Ta-Nb-W compound TaNbW4 [P-1] by PBEsol => bulk elastic modulus 279 GPa
Ti4SnBiN2 [P-6m2] by PBEsol => bulk elastic modulus 145 GPa
Cs2NH5 [Cm] by PBEsol => bulk elastic modulus 10 GPa
MgPbBr4 (magnesium lead bromide) [P2/m] by rVV10 => bulk elastic modulus 20 GPa
Ta8Ni3Pt [P422] by PET-OMat-S (machine-learned potential) => bulk elastic modulus 213 GPa
SrCaRh2Ge2 (strontium calcium rhodium germanide) [P4mm] by PBEsol => bulk elastic modulus 52 GPa
Cu-Ni-Ag-Al compound CuNi5Ag6Al4 [Fmm2] by PBEsol => bulk elastic modulus 149 GPa
Cr-Rh compound CrRh4 [I4/m] by SevenNet-l3i5 (machine-learned potential) => bulk elastic modulus 272 GPa
Hf-Ta-Mn-Au compound HfTaMnAu9 [I4/mmm] by PET-OMat-S (machine-learned potential) => bulk elastic modulus 134 GPa
Ta-V-Mo compound Ta4VMo [P4/mmm] by PBEsol => bulk elastic modulus 218 GPa
Zr-Au-Al compound ZrAuAl [F-43m] by PBEsol => bulk elastic modulus 128 GPa
In3Ga2Sb5 (indium gallium antimonide) [I-4m2] by MACE-MPA-0 (machine-learned potential) => bulk elastic modulus 44 GPa
Ti-Nb compound TiNb3 [P4/mmm] by PBEsol => bulk elastic modulus 165 GPa
MoRuGe4 (molybdenum ruthenium germanide) [P21/m] by PET-OMAD-S (machine-learned potential) => bulk elastic modulus 158 GPa
In3GaTeSe3 [Pm] by MACE-MPA-0+D3(BJ) (machine-learned potential) => bulk elastic modulus 26 GPa
Ta-Ti-Nb-Mo compound Ta2Ti3NbMo10 [Amm2] by MACE-MPA-0 (machine-learned potential) => bulk elastic modulus 236 GPa
MoCo2Al [Fm-3m] by PBEsol => bulk elastic modulus 218 GPa
Ru4RhAl5 [P4/m] by PBEsol => bulk elastic modulus 219 GPa
Nb3Si2 [P4/mbm] by PET-OMAD-S (machine-learned potential) => bulk elastic modulus 173 GPa
Ta-V-Fe compound TaV2Fe3 [P4/mmm] by PET-OMat-S (machine-learned potential) => bulk elastic modulus 213 GPa
TiCrAlC (titanium chromium aluminum carbide) [P-6m2] by PBEsol => bulk elastic modulus 170 GPa
Pt2Ag3 [I4/mmm] by PBEsol => bulk elastic modulus 175 GPa
Zr4C3P [R-3m] by MACE-MPA-0 (machine-learned potential) => bulk elastic modulus 202 GPa
LaY5Sn3N2 [Imm2] by SevenNet-0 (machine-learned potential) => bulk elastic modulus 65 GPa
Co2MgSi (cobalt magnesium silicide) [Immm] by r²SCAN => bulk elastic modulus 187 GPa
Zr2MoGe2 [P4/mbm] by PBEsol => bulk elastic modulus 166 GPa
wurtz-stannite Ag2CdSiS4 by MACE-MPA-0 (machine-learned potential) => bulk elastic modulus 52 GPa
Sr4CaZn [P4/mmm] by PBEsol => bulk elastic modulus 16 GPa
TiPtS3Te [Cm] by rVV10 => bulk elastic modulus 41 GPa
RbSrCl3 (rubidium strontium chloride) [P4/mbm] by PET-OMat-S+D3(BJ) (machine-learned potential) => bulk elastic modulus 22 GPa
ZrTa3Al2C2 [P3m1] by MACE-MPA-0 (machine-learned potential) => bulk elastic modulus 178 GPa
K2Cd2STe2 [C2/m] by r²SCAN => bulk elastic modulus 20 GPa